## AsInS4 (space group I-4)
PBEsol+D3(BJ) results
remark: doubtful: it includes the strain energy of another functional's geometry
energy of formation: -0.3 eV per atom

## As2NbSi2Ti (space group P4mm)
BEEF-vdW results
energy of formation: -0.6 eV per atom

## Ta-Nb-Co-Cu compound Ta2NbCo6Cu3 (space group Immm)
r²SCAN results
energy of formation: 0.0 eV per atom

## ordered MgS0.5Te0.5 (space group I-42d)
HSE results
remark: doubtful: it includes the strain energy of another functional's geometry
energy of formation: -1.3 eV per atom